Computed values

Within r²SCAN, Na(C₂H₅O₂N)(NO₃) (space group Cc) (remark: without LO-TO splitting) is found to have a top zone-centre optical mode of 3423 cm^-1.

Cs2LiCuH4 (space group Fddd) was studied in r²SCAN (remark: has imaginary modes; without LO-TO splitting), where its top zone-centre optical mode equals 1352 cm^-1.

Within r²SCAN, KLi2As (space group Pmmn) (remark: without LO-TO splitting) is found to have a top zone-centre optical mode of 449 cm^-1.

Y₂Cu₂O₂TeSe (space group P4mm) was studied in r²SCAN (remark: without LO-TO splitting), where its top zone-centre optical mode equals 509 cm^-1.

Cs3MnCl5 (space group I4/mcm) was studied in r2SCAN+U+rVV10 (remark: without LO-TO splitting), where its top zone-centre optical mode equals 306 cm^-1.

Within r²SCAN, silver manganese scandium sulfide (Ag₃MnSc₃S₈) (space group R3̄m) (remark: has imaginary modes; without LO-TO splitting) is found to have a top zone-centre optical mode of 332 cm^-1.

FeAl₃ intermetallic (space group P4₂/mnm) was studied in r²SCAN (remark: without LO-TO splitting), where its top zone-centre optical mode equals 445 cm^-1.

KScO2 (space group R-3m) was studied in r²SCAN (remark: without LO-TO splitting), where its top zone-centre optical mode equals 534 cm^-1.

Cu2BS3 (space group Cc) was studied in r²SCAN (remark: without LO-TO splitting), where its top zone-centre optical mode equals 663 cm^-1.

silver chromium oxide (AgCr₃O₈) (space group C2/m) was studied in r2SCAN+U (remark: without LO-TO splitting), where its top zone-centre optical mode equals 985 cm^-1.

calcium copper rhodium oxide (Ca₂CuRh₃O₈) (space group Cm) was studied in r²SCAN (remark: without LO-TO splitting), where its top zone-centre optical mode equals 620 cm^-1.

Hf₃GeO₈ (space group P4̄3m) was studied in r²SCAN (remark: without LO-TO splitting), where its top zone-centre optical mode equals 761 cm^-1.

gadolinium copper oxide (Gd₃CuO₆) (space group P1̄) was studied in r²SCAN (remark: without LO-TO splitting), where its top zone-centre optical mode equals 633 cm^-1.

Within r²SCAN, Ba2MoO5 (space group Pna21) (remark: without LO-TO splitting) is found to have a top zone-centre optical mode of 823 cm^-1.

RbFe3(SeO4)2(OH)6 (space group R-3m) was studied in r2SCAN+U (remark: without LO-TO splitting), where its top zone-centre optical mode equals 3605 cm^-1.

Within r2SCAN+U+rVV10, Mn(AsF6)2 (space group P-1) (remark: without LO-TO splitting) is found to have a top zone-centre optical mode of 769 cm^-1.

Mg₂Al₂Se₃S₂ (space group P3̄m1) was studied in r2SCAN+rVV10 (remark: without LO-TO splitting), where its top zone-centre optical mode equals 577 cm^-1.

Sr5Te4Se (space group I4/mmm) was studied in r2SCAN+rVV10 (remark: without LO-TO splitting), where its top zone-centre optical mode equals 167 cm^-1.

cesium sodium gallium hydride (CsNaGa₂H₈) (space group R3̄) was studied in r²SCAN (remark: without LO-TO splitting), where its top zone-centre optical mode equals 1873 cm^-1.

Within r²SCAN, ZnIrAsO₆ (space group P3̄1c) (remark: without LO-TO splitting) is found to have a top zone-centre optical mode of 710 cm^-1.

BaCu(SeO₃)₂ (space group Pmn2₁) was studied in r²SCAN (remark: without LO-TO splitting), where its top zone-centre optical mode equals 837 cm^-1.

Within r²SCAN, Ge₃O₄ (space group P4₂/mbc) (remark: without LO-TO splitting) is found to have a top zone-centre optical mode of 704 cm^-1.

strontium calcium manganese oxide (SrCa₃Mn₂O₈) (space group P4mm) was studied in r2SCAN+U (remark: without LO-TO splitting), where its top zone-centre optical mode equals 662 cm^-1.

Li4Ga3Si3O12Br (space group P-43n) was studied in r²SCAN (remark: without LO-TO splitting), where its top zone-centre optical mode equals 1022 cm^-1.